First-principles data

According to r²SCAN on r²SCAN+rVV10 geometries, intact adsorbed 2,2,6,6-tetramethyl-3,5-heptanedione (enol) on α-cristobalite SiO2(101) with 2.4 OSiMe3 and 2.4 OH per nm² (coverage 0.61 per nm²) (remark: one of several forms of this termination) has a vacuum level with the adsorbate relative to that of the adsorbate-free surface of -0.64 eV.